Computed values

* low-density a-InGaZnO4 (ρ = 5.24 g/cm³), O atom (bonded to 2 Ga and 1 Zn at 1.87 to 1.96 Å), undefected host, quenched structure no. 2: DFT-r2SCAN (remark: such values missed their lab check; a learned potential made the glass) quadrupole coupling C_Q of ¹⁷O 4.56 MHz, field-gradient asymmetry η 0.57